We ran r2SCAN on a-Si0.59Al0.21Ta0.2Ox (remark: a learned potential made the glass) and found that its form. energy is -2.943 eV per atom.
When amorphous silicon scandium oxynitride (Si0.92Sc0.08O1.707N0.169) is calculated with r2SCAN (remark: a learned potential made the glass), the form. energy is -2.763 eV per atom.
When amorphous silicon aluminum oxynitride (Si0.71Al0.29O0.986N0.579) is calculated with r2SCAN (remark: a learned potential made the glass), the form. energy is -2.181 eV per atom.
We ran r2SCAN+D3 on a-Te0.45Ge0.35Sb0.2 (remark: a learned potential made the glass) and found that its form. energy is 0.056 eV per atom.
When a-Te0.571Se0.269Si0.16 is calculated with r2SCAN+D3 (remark: a learned potential made the glass), the form. energy is -0.065 eV per atom.
We ran r2SCAN on amorphous Si88Sr12 oxide (remark: a learned potential made the glass) and found that its form. energy is -2.969 eV per atom.
When a-Se46Ge37As17 is calculated with r2SCAN+D3 (remark: a learned potential made the glass), the form. energy is -0.087 eV per atom.
We ran r2SCAN on amorphous silicon tantalum oxynitride (Si0.69Ta0.31O1.336N0.546) (remark: a learned potential made the glass) and found that its form. energy is -2.283 eV per atom.
We ran r2SCAN on amorphous Si65La21Sc14 oxide (remark: a learned potential made the glass) and found that its form. energy is -3.184 eV per atom.
We ran r2SCAN+D3 on a-Se0.392Te0.348As0.17Si0.09 (remark: a learned potential made the glass) and found that its form. energy is -0.046 eV per atom.
When amorphous silicon magnesium oxynitride (Si0.86Mg0.14O1.423N0.291) is calculated with r2SCAN (remark: a learned potential made the glass), the form. energy is -2.521 eV per atom.
When a-Se0.4Ge0.34Sb0.19As0.07 is calculated with r2SCAN+D3 (remark: a learned potential made the glass), the form. energy is -0.059 eV per atom.
When amorphous silicon aluminum scandium oxynitride (Si0.69Al0.24Sc0.07O1.061N0.523) is calculated with r2SCAN (remark: a learned potential made the glass), the form. energy is -2.308 eV per atom.
We ran r2SCAN on a-Si0.71Mg0.2Al0.09Ox (remark: a learned potential made the glass) and found that its form. energy is -2.922 eV per atom.
We ran r2SCAN+D3 on a-Te0.71As0.23Sb0.06 (remark: a learned potential made the glass) and found that its form. energy is 0.102 eV per atom.
We ran r2SCAN on a-Si0.48Ta0.31Al0.12Ti0.09Ox (remark: a learned potential made the glass) and found that its form. energy is -2.956 eV per atom.
We ran r2SCAN on a-Y0.43Si0.37Al0.13Ti0.07Ox (remark: a learned potential made the glass) and found that its form. energy is -3.359 eV per atom.
We ran r2SCAN on a-Si0.78Y0.22Ox (remark: a learned potential made the glass) and found that its form. energy is -3.083 eV per atom.
We ran r2SCAN+D3 on a-Ge0.24Se0.225Te0.225Sb0.17Si0.14 (remark: a learned potential made the glass) and found that its form. energy is -0.033 eV per atom.
When a-Si0.53La0.47Ox is calculated with r2SCAN (remark: a learned potential made the glass), the form. energy is -3.326 eV per atom.
We ran r2SCAN+D3 on a-Se0.74Ge0.12Si0.09Ga0.05 (remark: a learned potential made the glass) and found that its form. energy is -0.229 eV per atom.
When amorphous silicon tantalum oxynitride (Si0.85Ta0.15O1.359N0.477) is calculated with r2SCAN (remark: a learned potential made the glass), the form. energy is -2.331 eV per atom.
We ran r2SCAN on amorphous silicon magnesium oxynitride (Si0.85Mg0.15O1.064N0.524) (remark: a learned potential made the glass) and found that its form. energy is -2.215 eV per atom.
When a-Si0.86Al0.14Ox is calculated with r2SCAN (remark: a learned potential made the glass), the form. energy is -2.923 eV per atom.